| formula | symmetry | system | functional | result |
|---|---|---|---|---|
| TeO3 | R-3c | (21-31) surface | r2SCAN | surface energy 1.32 J/m² |
| ordered W<sub>0.5</sub>Mo<sub>0.5</sub>O<sub>3</sub> | P-1, no. 2 | - | r2SCAN+U | bulk modulus 40 GPa |
| CaHg<sub>2</sub>As<sub>2</sub> | I4<sub>1</sub>/amd, no. 141 | temperature: 300 | Boltzmann equation in PET-MAD, on a structure that the potential relaxed and DFT didn't | share of the lattice thermal conductivity that is tunnelling between modes at 300 K by the Boltzmann equation in a learned potential 9.19 %; share of the heat-carrying phonons' scattering that is by four-phonon collisions at 300 K by the Boltzmann equation in a learned potential 20.8 %; free path beyond which half of the heat is carried at 300 K by the Boltzmann equation in a learned potential 13.2 nm; lattice thermal conductivity along a at 300 K by the Boltzmann equation in a learned potential 1.34 W/(m K); lattice thermal conductivity along b at 300 K by the Boltzmann equation in a learned potential 1.34 W/(m K); lattice thermal conductivity along c at 300 K by the Boltzmann equation in a learned potential 0.85 W/(m K) |
| V<sub>5</sub>WSi<sub>2</sub> | P-4m2, no. 115 | - | anisotropic Eliashberg theory in r2SCAN | superconducting temperature by anisotropic Eliashberg theory in r2SCAN 19.4 K |